Crystal	Symmetry	Case	Method	Remark	Result
rhombohedral LaAlO3	R-3c	substitutional vanadium impurity at the La site, 1 of 8 replaced	DFT (PBEsol)	-	lattice constant a 5.328 Å; lattice constant c 13.11 Å; change in volume per atom -0.508 %
Mg4STe3	Pmn21	Cl_S center, 1 of 4 replaced	DFT (r2SCAN)	-	lattice constant a 8.931 Å; lattice constant b 7.697 Å; lattice constant c 7.236 Å; mean distance from the doped site to its 4 nearest neighbours 2.648 Å; change in volume per atom 1.476 %
Si2N2O	Cmc21	Ru_Si center, 25% Ru-doped	hybrid DFT (HSE06)	-	lattice constant a 9.278 Å; lattice constant b 5.544 Å; lattice constant c 4.924 Å; mean distance from the doped site to its 4 nearest neighbours 1.910 Å; change in volume per atom 6.455 %
MnPd7	Fm-3m	-	DFT (PBEsol)	not the ground state	lattice constant a 7.742 Å